wurtzite GaN, substitutional Fe on the Ga site complexed with a missing Ga atom, net spin 2 μB at charge 0 and 3 μB at charge -1 by HSE06 + one-dimensional multiphonon theory (remark: the spin is unsure; may be a broken-symmetry spin state; the carrier changes its orbital on the way; from an extrapolated curve; other routes probably dominate; such values missed their lab check badly, and real capture can be far faster) → hole capture cross section by direct multiphonon emission at 450 K for the defect in charge state -1 1.6e-18 cm², hole capture coefficient Cp at room temperature by direct multiphonon capture, initial charge state -1 7.3e-12 cm³/s, Ea(σp) near 300 K, q = -1 before capture 0.03 eV